Simulation summary

With DFT-HSE06, we obtain for a regular Si atom (as a self-trapping site) near the interface of SiO2 on Si3N4 (at a depth of 0.8 Å in amorphous SiO₂ from interface 2, with 1 N and 3 O nearest neighbors) (remark: one site in one model; this method missed its lab check) an isotropic Si-29 hyperfine coupling constant of the atom with the largest spin density, charge state -1 of -1280.8 MHz.
Calculations on initially bare GaAs(110), after adsorbing 8.9 Br per nm² (1.35 nm² cell) with r²SCAN+rVV10 (remark: a rebuilt layer, which a real surface needn't reach; this method missed its lab check on level shifts) yield a HOMO level of the slab's upper half relative to vacuum of -6.42 eV and a LUMO level of the upper half of the slab relative to vacuum of -4.49 eV.
Calculations on the gas-phase reaction Cu(C5Me5)2 → Cu(C5Me5) + C5Me5 with a collision-limit estimate on ωB97M(2)//PBE0-D3(BJ) (remark: not checked against measurements; the functionals disagree widely) yield an upper limit of log10 k∞ (k∞ in s⁻¹) at 200 °C of -7.5, an upper limit of log10 k∞ (k∞ in s⁻¹) at 300 °C of -2.8 and an upper limit of log10 k∞ (k∞ in s⁻¹) at 400 °C of 0.5.
Calculations on an individual Y atom on the (100) surface of W with transition-state theory on PBEsol with r²SCAN+rVV10's prefactor (remark: the same calculation in r2SCAN+rVV10 missed its lab check on barriers) yield a Γ_hop per path in the second easiest direction at 25 °C of 3.9e-07 s⁻¹, a Γ_hop per path in the second easiest direction at 100 °C of 0.0024 s⁻¹, a Γ_hop per path in the second easiest direction at 250 °C of 51 s⁻¹ and a Γ_hop per path in the second easiest direction at 400 °C of 13000 s⁻¹.
With DFT-r2SCAN, we obtain for an O atom (bonded to 1 In and 3 Ga; to 1 In and 2 Ga without the defect; 3.89 Å from the defect) at an O vacancy (charge 0; the missing O was bonded to 2 In and 1 Zn; nearest metals Zn at 1.3 Å, In at 2.1 Å, In at 2.2 Å, Ga at 2.9 Å and Ga at 3.0 Å) in amorphous In-Ga-Zn-O (In:Ga:Zn = 2:1:3) (remark: such values missed their lab check; a learned potential made the glass) a ¹⁷O quadrupole coupling C_Q (eQV_zz/h) of 2.79 MHz and a η (EFG) of 0.42.
With r²SCAN+rVV10, we obtain for the removal of one surface atom as NbF3(g) on F-covered Nb(110) at a coverage of 19.6 F atoms/nm², starting from the clean surface (0.92 nm² surface cell) (remark: not checked against measurements; a rebuilt layer, which a real surface needn't reach; an upper bound) an energy required for removal at the least strongly held site found, any ligands being taken from the surface of 3.79 eV.
Calculations on C₂H₆ adsorbed on the Al/Cu-terminated (001) surface of η2-CuAl, indexed with b < c < a with rev-vdW-DF2 (remark: this method missed its lab check) yield an adsorbate binding energy (negative = attractive) of -0.22 eV and a formation energy w.r.t. CH₄(g) + H₂(g) of 0.49 eV.
With DD-RSH-CAM, we obtain for the Auᵢ defect in α-Ga₂O₃ (No. 167) (remark: a lower state may be missing; spin-orbit coupling matters here, and is left out; less sure for a partly filled d or f shell; an unsure finite-size correction; the host's gap may be too wide; the guest may have taken a host atom's site; this method missed its lab check) a (+5/+4) charge transition level above the VBM of 1.80 eV and a (+5/+4) charge transition level below the CBM of 4.09 eV.
Calculations on Hᵢ–Al_Zr in baddeleyite (ZrO₂) (charge +1, spin 1/2, about C1 symmetry, nucleus: Zr with 7 O at 2.02 to 2.33 Å, 2.14 Å from the atom with the most spin) with PBEsol on HSE06 geometries (remark: a lower, rearranged state exists; the isotropic part lacks core polarization) yield a ⁹¹Zr anisotropic hyperfine coupling constant b (A∥ = a + 2b) of 0.16 MHz.
Calculations on Sn on Si's site next to interstitial Na in alpha-quartz SiO2 (P3221) (charge 0, spin 1/2, about C1 symmetry, nucleus: Sn with 4 O at 1.99 to 2.05 Å, part of the defect and with the most spin) with PBEsol on HSE06 geometries (remark: the isotropic part lacks core polarization) yield an isotropic component of the tin-119 hyperfine tensor of -13635 MHz and an anisotropic part (A∥ − a)/2 of the ¹¹⁹Sn hyperfine interaction of -190 MHz.
With DFT (LDA), we obtain for a bilayer of MoSiGeN4 (N-Ge-N-Mo-N-Si-N from the bottom) on MoSiGeN4 (N-Si-N-Mo-N-Ge-N from the bottom) sliding from AbBcBbA BcCaCcB to AbBcBbA CaAbAaC stacking (sites labeled bottom to top, uppercase for anions and lowercase for cations) (remark: not checked against measurements) a fixed lattice constant (a = a_monolayer) of 2.927 angstrom, a change in the electrostatic potential step (top vacuum minus bottom vacuum) of -179.9 mV, a 2D ferroelectric polarization (half the magnitude of the out-of-plane dipole change per area on switching) of 0.796 pC/m, an interlayer sliding barrier of 11.60 meV per unit cell, a barrier height per unit area along the sliding path of 1.563 meV/Å² and a maximum lateral force per unit area during interlayer sliding of 469 MPa.
Calculations on the reaction AlH2(N(CH3)3)* → AlH2* + N(CH3)3* on Al-terminated Ni2Al3(10-11) with optB88-vdW//rev-vdW-DF2 (remark: the same calculation in rev-vdW-DF2 missed its lab check; only an estimate, as no saddle converged) yield a forward activation barrier from the adsorbed reactant of 0.66 eV.
With rev-vdW-DF2, we obtain for a single Rh-for-Si substitution 0.5 Å deep in the Si/Ti-terminated C54-TiSi₂(131) slab (a < b < c setting) (remark: metastable, as a structure with a displaced host atom lies lower) a vertical position of Rh above the clean surface's outermost atoms of -0.10 angstrom, an off-site displacement of Rh of 0.47 angstrom, a shortest d(Rh–Si) of 2.38 angstrom, a shortest d(Rh–Ti) of 2.59 angstrom, an atoms-in-molecules (AIM) charge of rhodium of -0.83 e and a maximal displacement magnitude among host atoms of 0.25 angstrom.
With DFT-HSE06, we obtain for V_Ge–Bi_Ge in α-Ge (at the measured lattice, charge 0, spin 1/2, about Cs symmetry, nucleus: Ge with 3 Ge at 2.44 to 2.45 Å and 1 Bi at 2.76 Å, 4.58 Å from the atom with the most spin, mean of 2 alike) (remark: probably depends on the cell's size; sensitive to the k-mesh) a net spin within the atom's Voronoi cell of 0.038 electrons, a net s-electron spin within the atom's projector augmented-wave sphere of 0.003 electrons and a spin-up minus spin-down p occupation in the atom's PAW sphere of 0.021 electrons.
With DFT-r2SCAN, we obtain for a Ga atom (bonded to 5 O; 3.35 Å from the defect) at an O vacancy holding two H (charge +2; as one H on metal and a hydroxyl; the missing O was bonded to 1 Ga and 3 Zn; nearest metals Zn at 1.8 Å, Zn at 1.9 Å, Ga at 2.2 Å, Zn at 2.9 Å and Ga at 3.3 Å) in amorphous In-Ga-Zn-O (In:Ga:Zn = 1:3:2) (remark: not checked against measurements; a learned potential made the glass; without the cell's charged background, about 0.2 eV higher per unit of positive charge; with the core hole its sign may differ) an initial-state Ga 1s core-level shift (CLS) from the mean Ga binding energy in the defect-free film of 0.03 eV and an initial-state Ga 1s core-level shift (CLS) from the same atom's binding energy in the pristine structure of 0.17 eV.
With rev-vdW-DF2, we obtain for interstitial Re inside the layer in free-standing monolayer 2H-MoS2 (remark: the same atoms are lower as another defect; such values missed their lab check) a (+1/0) charge transition level above the VBM of 0.69 eV, a (+1/0) charge transition level below the CBM of 1.04 eV, a defect level ε(+1/0) with respect to the vacuum level of -5.47 eV, a (0/-1) charge transition level above the VBM of 1.74 eV, a (0/-1) charge transition level below the CBM of -0.02 eV and a defect level ε(0/-1) with respect to the vacuum level of -4.42 eV.
Calculations on the elementary step ScCl₃* → ScCl₂* + Cl* on Al₃Sc(111) (Al/Sc termination, CH₃ precoverage 8.6 nm⁻²) (surface cell area 1.16 nm²) with rev-vdW-DF2 (remark: this method missed its lab check on clean surfaces' barriers; the layer rearranges into a higher form than its reference, and a lower one may exist; only an estimate, as no saddle converged) yield a forward activation barrier from the adsorbed reactant of 1.62 eV.
With RPBE on r²SCAN geometries, we obtain for the Sn_Ta defect in TaSi₂ (No. 180) (remark: not checked against measurements) a Sn impurity formation energy, referenced to bulk Sn and bulk Ta of 5.33 eV.
With optB86b-vdW on r²SCAN geometries, we obtain for the In_Nb defect in NbC (No. 225) (remark: not checked against measurements) an In impurity formation energy, referenced to bulk In and bulk Nb of 5.13 eV.
Calculations on a Zn atom (bonded to 4 O; 2.52 Å from the defect) at interstitial H (charge -1; as a hydroxyl; nearest metals Zn at 2.4 Å, Zn at 2.5 Å, Ga at 2.6 Å, Ga at 2.7 Å and Zn at 2.7 Å) in amorphous ternary oxide containing gallium and zinc in a mole ratio of 1 to 1 with DFT-r2SCAN (remark: not checked against measurements; a learned potential made the glass; metals trap two of the electrons; includes a lasting rearrangement of the glass; without the cell's charged background, about 0.2 eV higher per unit of positive charge; with the core hole its sign may differ) yield an initial-state Zn 1s core-level shift (CLS) from the mean Zn binding energy in the defect-free film of -0.13 eV and an initial-state Zn 1s core-level shift (CLS) from the same atom's binding energy in the pristine structure of -0.36 eV.
With DFT (LDA), we obtain for tetragonal (P42/nmc) Hf₀.₇₅Zr₀.₂₅O₂ doped with 6.25 at.% Ti (cation basis) (fully relaxed Hf₂₃Zr₇Ti₂O₆₄ supercell, one special quasi-random structure) (remark: not checked against measurements) a shortest pseudocubic lattice parameter of 5.006 angstrom, an intermediate edge length of the pseudocubic cell of 5.007 angstrom and a largest of the three pseudocubic cell lengths of 5.118 angstrom.
Calculations on gaseous ZnMe(OPh) (name: methyl(phenoxo)zinc) with binary-encounter-Bethe (BEB) theory on G0W0 levels//ωB97X-D3(BJ) (remark: not checked against measurements) yield a 8 eV total electron ionisation (EI) cross-section of 0.0103 Å², a 10 eV total electron ionisation (EI) cross-section of 0.576 Å², a 12 eV total electron ionisation (EI) cross-section of 1.53 Å², a 15 eV total electron ionisation (EI) cross-section of 3.77 Å², a 20 eV total electron ionisation (EI) cross-section of 8.15 Å² and a 30 eV total electron ionisation (EI) cross-section of 14.6 Å².
Calculations on the reaction Al* + 3 F* + 3 H2O(g) → Al vacancy + Al(OH)3(g) + 3 HF(g) at a top Al atom (originally bonded to 6 F) on alpha-AlF₃ (011̄2), 6-fold coordinated site (1.92 nm² surface cell) with r²SCAN+rVV10 (remark: this method missed its lab check on which materials etch) yield an overall energy of reaction per atom etched of 7.21 eV.
With DFT-HSE06, we obtain for Al_In–Al_In in c-In₂O₃ (charge +1, spin 1/2, on the In site with 6 O at a mean 2.18 Å and the In site with 6 O at a mean 2.19 Å, about C1 symmetry, nucleus: O with 1 Al at 2.13 Å, 3 In at 2.17 to 2.22 Å and 1 O at 2.34 Å, 2.34 Å from the atom with the most spin) a spin-up minus spin-down p occupation in the atom's PAW sphere of 0.200 electrons.